formula	symmetry	system	method	remark	ionization energy [eV]
GdO2	C2/m	(010) surface, 7.8 Å film	r2SCAN	-	4.30
perovskite manganese metatitanate	-	(001) face, 10.2-Å-thick slab	HSE06	not the ground state	6.24
LiCaAs	P4/nmm	(001) face, 13.7-Å-thick slab	HISS	-	3.01
Cd4ZnS4Te	I-4m2	(100) surface, 6.2 Å film	BEEF-vdW	-	5.36
YScN2	I4_1/amd	(001) face, 11.6-Å-thick slab	HSE06	-	3.73
Ag2SeO4 (silver(I) selenate)	Fddd	(001) face, 15.7-Å-thick slab	PBEsol	-	6.20
B2NP	P-4m2	(100) face, 13.0-Å-thick slab	LDA	-	5.16
SrCaTi2O6	I-42m	(100) face, 8.1-Å-thick slab	r2SCAN	-	6.41